Computed values

* CsScGeS4 (#23): HSE calculated minimum vertical gap between the valence and conduction bands 3.71 eV
* Ba4Zn3Fe2Ge3O16 (#4): HSE calculated minimum vertical gap between the valence and conduction bands 4.40 eV
* FeBeSi (P4/nmm): HSE calculated minimum vertical gap between the valence and conduction bands 1.21 eV
* YBi2SbO7 (#38), NM calculation: r²SCAN calculated minimum vertical gap between the valence and conduction bands 2.71 eV
* SnVO3F (#12): r2SCAN+rVV10 calculated minimum vertical gap between the valence and conduction bands 1.28 eV
* TiMoO4F2 (#6): HSE calculated minimum vertical gap between the valence and conduction bands 4.10 eV
* SrNiF6 (#13), NM calculation: r²SCAN calculated minimum vertical gap between the valence and conduction bands 1.96 eV
* AgFe4F14 (P21/c): HSE calculated minimum vertical gap between the valence and conduction bands 2.69 eV, D_calc 4.14 g cm⁻³, decomposition energy ΔE_d (compound minus competing phases) 61 meV atom⁻¹
* Cu2Ga2O5 (P-1): r²SCAN calculated minimum vertical gap between the valence and conduction bands 1.15 eV
* Cs4PtAu2 (I-42d): HSEsol calculated minimum vertical gap between the valence and conduction bands 2.05 eV, calculated band gap in the presence of spin-orbit coupling 1.75 eV, D_calc 6.58 g cm⁻³, decomposition energy ΔE_d (compound minus competing phases) 84 meV atom⁻¹
* Zn2Sn2As3P (#17): r2SCAN+rVV10 calculated minimum vertical gap between the valence and conduction bands 0.58 eV
* AgMn(SeO4)2 (#2): HSE calculated minimum vertical gap between the valence and conduction bands 2.55 eV, D_calc 4.31 g cm⁻³, decomposition energy ΔE_d (compound minus competing phases) 5 meV atom⁻¹